{"formula": "monoclinic BaSrCa2O8", "sg": "C2/m", "xc": "LDA", "remark": "doubtful: it includes the strain energy of another functional's geometry", "ΔH_mix relative to SrCaO4 (C2/m) and BaCaO4 (C2/m) [meV per atom]": 9.794}